crystal  space group  case  method  remark  carrier thermal conductivity at 300 K according to the Wiedemann–Franz law [W m-1 K-1]  lattice heat conductivity [W m-1 K-1]  monoisotopic lattice thermal conductivity [W m-1 K-1]  κ_L at 100 nm grain size [W m-1 K-1]  lattice contribution to the thermal diffusivity [mm²/s]  C_V [MJ/(m³ K)]  anharmonic phonon line width in % of frequency (heat-capacity-weighted average)  lab value
orthorhombic Hf3AlN  Cmcm, No. 63  300 K  DFT-r2SCAN  metallic, and in good metals electrons carry most of the heat; the lattice part leaves out scattering by electrons, so may be too high  24  20  21  11  9.0  2.19  0.23  Hf3AlN (phase not stated): thermal conductivity 11.7 W/(m K) (ceramic)